[DFT-HSE06] monoclinic hafnium oxide, complex of a Ba substitutional on Hf and a W substitutional on Hf (BaHf–WHf), charge -2, spin 1, about C1 symmetry, nucleus: Ba with 8 O at 2.35 to 3.34 Å, part of the defect, 3.38 Å from the atom with the most spin: ¹³⁷Ba quadrupole coupling constant C_Q = 119 MHz, electric field gradient asymmetry parameter = 0.05, site spin magnetisation (Voronoi-cell integration) = 0.001 electrons
[collision-limit rate theory on CCSD(T)//ωB97X-D3(BJ)] protolytic elimination of HCl from HfHCl₃ + H₂ to form HfH₂Cl₂ in the gas phase (remark: the same calculation in ωB97M-V missed its lab check on rates; no saddle was found, and the real rate may be far lower): upper bound on log10(k_∞/cm³ molecule⁻¹ s⁻¹) at 100 °C = -36.1, upper bound on log10(k_∞/cm³ molecule⁻¹ s⁻¹) at 200 °C = -30.0, upper bound on log10(k_∞/cm³ molecule⁻¹ s⁻¹) at 300 °C = -26.1, upper bound on log10(k_∞/cm³ molecule⁻¹ s⁻¹) at 400 °C = -23.4